Simulation summary

According to PBEsol, the Ta4N5(130) surface (I4/m, #87) has a surface energy of 1.6 J/m2.